First-principles data

## ZrTi2O6 in Cm, at 2.5 GPa
DFT-PBEsol results
theoretical E_g (direct): 2.977 eV